Simulation summary

- Co-Ni compound CoNi₃ [P4/mmm], (110) facet, 3.5 Å film: DFT (PBEsol) ⟨dNN⟩ 2.346 Å, slab thickness d between the centres of the outermost atoms 1.632 Å, shortest interatomic contact 2.310 Å
- Hf₃TiBr₁₀I₂ [Cm]: rVV10 (remark: doubtful) ΔE_mix vs. Amm2 Ti₂Br₅I and Amm2 Hf₂Br₅I -24.20 meV atom⁻¹
- HgZn4Te5 [Imm2], (100) surface, 8.7 Å film: r2SCAN+rVV10 calculated energy gap 1.89 eV
- Sr₂RuGaN (strontium ruthenium gallium nitride) [P4/mmm], neutral N on the Ga site (N_Ga), 30-atom cell, from the pure elements: r2SCAN+SOC (remark: doubtful) formation enthalpy 1.79 eV
- RbMgCrF₆ (rubidium magnesium chromium fluoride) [P312], (112̄0) facet, 10.5 Å film: DFT (PBEsol) maximum atom-resolved spin moment 2.503 μ_B
- Rh-Co-Hg-Ga compound RhCoHgGa [F4̄3m]: DFT (PBEsol) cell parameter a 6.120 Å, mass per unit volume 12.52 g/cm³, ⟨dNN⟩ 2.650 Å, average distance from Ga to its 8 nearest neighbors 2.650 Å
- (100)-oriented Pb₄GeTe₅ surface [I4], 15.0 Å film: r2SCAN meta-GGA surface energy 0.23 J m-2
- (010)-oriented Zr₃MoC₂N₂ surface [Cm], 4.8 Å film: DFT (PBEsol) work function φ 3.36 eV
- Mg-Ir-Au compound Mg₃IrAu₂ [P4/mmm], (110) facet, 11.0 Å film: HSE03 calculated energy gap 0.00 eV
- Sn₂GeSiO₈ [Imm2]: rigid-ion Morse (force field) V/N 10.4 A^3/atom
- Bi2Te3-type In₂Te₃, 2D sheet, 1 layer: r2SCAN meta-GGA mean density of states in a window of roughly ±0.2 eV centred on EF 0.326 states/eV per atom
- Rh₄Bi₃PS₄ [R3]: DFT-LDA (remark: doubtful: it includes the strain energy of another functional's geometry) ΔE_mix vs. P213 RhBiS and P213 RhPS 70.83 meV atom⁻¹
- zinc-blende BeS [F-43m]: RS-DDH calculated largest gap near EF 4.401 eV, calculated occupied-unoccupied gap 4.401 eV; vs observed: band gap 5.5 eV
- Co3Ni4 [I4/mmm]: PBEsol+DMFT largest long-lived d-shell local moment in the paramagnetic state 1.109 μ_B, largest equal-time local magnetic moment of any d shell 1.687 μ_B
- Al4CN2O [I-42m], neutral O vacancy, 40-atom cell: LMBJ calculated largest gap near EF 2.749 eV, calculated occupied-unoccupied gap 2.749 eV
- Ba2PtAs2 [C2/m]: WC (remark: doubtful: it includes the strain energy of another functional's geometry) formation enthalpy -1.07 eV/atom
- Ru-Co-Ni compound Ru₂Co₃Ni₂ [R3m], (112̄0) facet, 6.4 Å film: r2SCAN meta-GGA net spin moment 1.22 μ_B/atom
- ordered Hg₀.₂₅Zn₀.₇₅Se [P3m1], Ag atom occupying a Hg lattice site (Ag_Hg), 1 in 4: HSE06 hybrid DFT (remark: doubtful: it includes the strain energy of another functional's geometry) energy of substitution 0.82 eV
- Co-In compound CoIn₅ [I4/mcm], Ni atom occupying a Co lattice site (Ni_Co), 1 in 4: MACE-MPA-0 (machine-learned potential) energy of substitution -0.39 eV
- YNiZnSi₂ (yttrium nickel zinc silicide) [I4̄m2]: r2SCAN meta-GGA cell parameter a 3.946 Å, lattice constant c 10.06 Å
- (100)-oriented SrFeO₂Cl surface [C2/m], 9.5 Å film: HSE12s (remark: not the ground state) calculated energy gap 2.56 eV
- BaAuSbSe3 [P21/m]: r2SCAN+SOC mean density of states in a window of roughly ±0.4 eV centred on EF 0.106 states/eV per atom
- (100)-oriented SrGeV₂O₈ surface [C2/m], 8.4 Å film: SCAN+rVV10 IP 6.75 eV
- K₂MnCl₄Br₂ [I4/mmm]: PBEsol+U+SOC net spin moment 0.34 μ_B/atom